First-principles data

Mg2Zn2SeTe3 (P-4m2) was studied in r2SCAN, where its me* equals 0.18 m_e.

Within rSCAN, ordered Ba0.5Sr0.5ZrO3 (Imm2) is found to have a me* of 0.67 m_e.

AsNa2O4Y (P2/m) was studied in vdW-DF2, where its me* equals 0.48 m_e.

Within r2SCAN+D3(BJ), AsCa4OSb (I4mm) is found to have a me* of 0.26 m_e.

Ag3S2TaTe2 (C2) was studied in HSE06 (remark: doubtful), where its me* equals 0.45 m_e.

Zn3Cd2HgTe6 (P3m1) was studied in r2SCAN, where its me* equals 0.08 m_e.

Within r2SCAN+D3(BJ), Ge3S5Se (R3) is found to have a me* of 0.35 m_e.

AlAuHg2S4 (I-42m) was studied in r2SCAN (remark: doubtful: the gap is so narrow that the bands may be inverted), where its me* equals 0.08 m_e.

Within PBEsol, Cs4Au2PSb (Amm2) is found to have a me* of 0.44 m_e.

O6PtSSr (P312) was studied in LDA (remark: doubtful), where its me* equals 3.46 m_e.

Within PBEsol, ordered Mg0.4Zn0.6S0.8Se0.2 (Imm2) is found to have a me* of 0.18 m_e.

MgO6Sn3Zn2 (Fmm2) was studied in r2SCAN, where its me* equals 0.27 m_e.

Within PBEsol, Ba2La4OS7 (R3m) is found to have a me* of 0.68 m_e.

Au3C6LiNa2 (R32) was studied in r2SCAN, where its me* equals 0.30 m_e.

MgCdZn2O4 (Pmm2) was studied in r2SCAN-L, where its me* equals 0.19 m_e.

O4Pb3Sr (Pm) was studied in rVV10, where its me* equals 0.30 m_e.

Within rMS-RPBEl, ZnIn2GeO6 (R3) is found to have a me* of 0.18 m_e.

Within PBEsol, AlGa3N3P (R3m) (remark: doubtful: the gap is so narrow that the bands may be inverted) is found to have a me* of 0.22 m_e.

Within TASK, AsBiMg2Na2 (P4mm) is found to have a me* of 0.28 m_e.

Within PBEsol, Cs2SrCd2S4 (C2/m) is found to have a me* of 0.27 m_e.

Within AM05, YCuMo2O8 (P-1) is found to have a me* of 1.32 m_e.

H4I3NSn (R3) was studied in sX-LDA, where its me* equals 0.29 m_e.

Cd2InLiSe3Te (Cm) was studied in PBEsol, where its me* equals 0.12 m_e.

Within MGGAC, AsGeHgP (I212121) is found to have a me* of 0.06 m_e.